Computed values

Formula	Symmetry	Theory	Remark	Result
VAg3	I4/mmm	LDA	not the ground state	N(E) within ~0.2 eV of EF 1.289 states/eV per atom; mean Fermi velocity ⟨vF⟩ 1.926 10⁵ m/s; spin polarisation of the electronic states near the Fermi level 56.11 %; largest local magnetic moment (spin contribution) 2.208 μB
IrPt₄Ni₃	#139	r2SCAN	-	N(E) within ~0.2 eV of EF 1.085 states/eV per atom; spin polarisation of the electronic states near the Fermi level -46.45 %; VRH shear modulus G 109.0 GPa; modulus of elasticity (Hill average) 286.0 GPa; elastic stiffness c11 361.8 GPa; elastic stiffness c12 209.4 GPa